Crystal & Symmetry & Case & Functional & Result \\
\hline
RuAl & #166 & - & PBE & DOS near E$_{F}$ (about ±0.4 eV) 0.755 states/eV per atom; orientationally averaged unscreened plasma frequency 7.604 eV; in-plane Drude plasma frequency 7.604 eV; free-carrier plasma energy in the c direction 7.603 eV; orientation-averaged ρλ product 5.754 10⁻¹⁶ Ω m²; in-plane ρ$_{0}$ × λ (⊥ c) 5.751 10⁻¹⁶ Ω m² \\
Hf$_{5}$Ga$_{3}$ & #193 & Ge incorporated on the Ga sublattice, 8.33% Ge & optB88-vdW & DOS near E$_{F}$ (about ±0.4 eV) 0.639 states/eV per atom \\